Simulation summary

crystal & case & functional & remark & core-level Ru 3d5/2 binding energy (from the Fermi level, calibrated to one measured line) [eV] & core-level Ru 3d5/2 binding-energy shift (relative to the substrate's own line) [eV] & initial-state part of the Ru 3d5/2 shift (relative to the substrate's own line) [eV] & final-state (screening) part of the Ru 3d5/2 shift (relative to the substrate's own line) [eV] \\
\hline
bare Ru(0001) surface & surface Ru atom (bonded to 9 Ru, and to Ta of the adsorbate; level with the adsorbate-free surface's top heavy atom) beside intact adsorbed Ta(NtBu)(NEt2)3, adsorbed at a surface density of 0.63 × 10¹⁴ per cm² & r2SCAN ΔSCF on r2SCAN+rVV10 geometries & its lab check passed, but had no case like this & 279.60 & -0.40 & -0.45 & 0.05 \\